Ag5Li5Mg2 (C2/m) was studied in r2SCAN meta-GGA, where its minimum lithium–silver bond distance d_min equals 2.75 angstrom, its distance between nearest lithium atoms equals 2.78 angstrom and its minimum magnesium–silver bond distance d_min equals 2.81 angstrom.
Within r2SCAN+rVV10, Ag2InScSe4 (I-4) is found to have a minimum scandium–selenium bond distance d_min of 2.57 angstrom, a minimum indium–selenium bond distance d_min of 2.59 angstrom and a minimum silver–selenium bond distance d_min of 2.64 angstrom.